DFT results

1. amorphous In-Zn-O with In:Zn = 1:5, Zn atom (bonded to 5 O; to 4 O without the defect; 2.57 Å from the defect) at an O vacancy holding two H (charge +2; as one H on metal and a hydroxyl; the missing O was bonded to 2 In and 2 Zn; nearest metals Zn at 1.9 Å, Zn at 1.9 Å, In at 2.6 Å, In at 2.9 Å and Zn at 3.3 Å): DFT (r2SCAN) (remark: not checked against measurements; a learned potential made the glass; without the cell's charged background, about 0.2 eV higher per unit of positive charge; with the core hole its sign may differ) initial-state contribution to the Zn 1s binding energy shift from the average over Zn atoms in the defect-free film -0.16 eV, initial-state chemical shift of the Zn 1s XPS binding energy from the same atom's defect-free value 0.07 eV
2. amorphous In-Zn oxide (In:Zn = 1:2), Zn atom (bonded to 4 O; 3.83 Å from the defect) at an O vacancy (charge +2; the missing O was bonded to 3 In and 1 Zn; nearest metals In at 2.2 Å, Zn at 2.2 Å, In at 2.5 Å, In at 2.5 Å and Zn at 3.2 Å): DFT (r2SCAN) (remark: not checked against measurements; a learned potential made the glass; includes a lasting rearrangement of the glass; without the cell's charged background, about 0.2 eV higher per unit of positive charge; with the core hole its sign may differ) initial-state contribution to the Zn 1s binding energy shift from the average over Zn atoms in the defect-free film -0.02 eV, initial-state chemical shift of the Zn 1s XPS binding energy from the same atom's defect-free value 0.00 eV